First-principles data

When the (11-20) surface of CoPtCu4 (P-3m1) (7.8 Å film) is calculated with r2SCAN+rVV10 (remark: doubtful: it includes the strain energy of another functional's geometry), the γ_surf is 2.18 J m-2. We ran r2SCAN+rVV10 on the (10-10) surface plane of In2 Mg6 Zn1 (P-62m, no. 189) (film thickness 7.0 Å) and found that its γ_surf is 0.78 J m-2. We ran BEEF-vdW on the (100) surface plane of Si1 Ti5 (Cmmm, no. 65) (film thickness 9.8 Å) (remark: doubtful: it includes the strain energy of another functional's geometry) and found that its γ_surf is 1.79 J m-2. When the (11-20) surface plane of C2 In1 Sn1 Ti4 (P-6m2, no. 187) (film thickness 6.2 Å) is calculated with LDA (remark: doubtful: it includes the strain energy of another functional's geometry), the γ_surf is 2.47 J m-2. When the (100) surface plane of Co2 Rh1 (P4/nmm, no. 129) (film thickness 10.3 Å) is calculated with GGA-PBEsol, the γ_surf is 2.71 J m-2. We ran HSE on the (110) surface plane of Ir4 Ru1 (I4/m, no. 87) (film thickness 17.1 Å) (remark: doubtful: it includes the strain energy of another functional's geometry) and found that its γ_surf is 3.66 J m-2. We ran PBEsol+D3(BJ) on the (11-20) surface of Cd2HgS3 (P3m1) (6.2 Å film) and found that its γ_surf is 0.70 J m-2. We ran MS-PBEl on the (11-20) surface plane of I1 K1 O6 Pt1 (P312, no. 149) (film thickness 7.8 Å) (remark: doubtful: it includes the strain energy of another functional's geometry) and found that its γ_surf is 0.95 J m-2. We ran HSE12s on the (010) surface of CsTlF2 (C2/m) (8.3 Å film) (remark: doubtful: it includes the strain energy of another functional's geometry) and found that its γ_surf is 0.11 J m-2. When the (001) surface plane of Al1 Au1 S2 (C2/c, no. 15) (film thickness 11.7 Å) is calculated with GGA-PBEsol, the γ_surf is 0.39 J m-2. When the (0001) surface plane of Rh2 Sc3 (P-3m1, no. 164) (film thickness 16.6 Å) is calculated with GGA-PBEsol, the γ_surf is 1.05 J m-2. We ran r²SCAN on the (11-20) surface plane of Ag2 Bi1 In5 Ni2 (P3m1, no. 156) (film thickness 6.8 Å) and found that its γ_surf is 0.56 J m-2.